DFT results

DFT (LDA) predicts that PbSnSeTe [No. 160] (-2.4% equibiaxial strain in (0001)) (remark: without LO-TO splitting) has a highest optical phonon frequency at Γ of 137 cm^-1. DFT-PBEsol predicts that BaMgOS [No. 160] has a hole effective mass (harmonic mean over directions) of 0.708 m_e.